First-principles data

Formula & Functional & Remark & Energy change on adsorbing an isolated atom on the surface (negative if bound) [eV] \\
\hline
a single Cu adatom on monolayer 1T-HfS2 & r2SCAN+rVV10 & this method missed its lab check on metal adatoms; may depend on the cell and k-mesh & -2.921 \\